| compound | symmetry | system | functional | remark | result |
|---|---|---|---|---|---|
| BiAsS3 | Pna21 | - | HSE06 | - | computed min. direct gap 2.07 eV; computed SOC-corrected band gap 1.41 eV |
| (111)-oriented Li2FeGaO4 surface | P2/m, #10 | - | RPBE | on (111), C nearest to Ga, O to Fe | dissociative chemisorption energy of CO2 with fragments on neighbouring sites at the RPBE level 2.64 eV |
| Ti2VSi2 | P4/mbm | - | r²SCAN | - | E_form -0.74 eV per atom |
| Y5CuTe4 | I4/m | (110) surface | r2SCAN+rVV10 | - | γ_surf 0.74 J/m2 |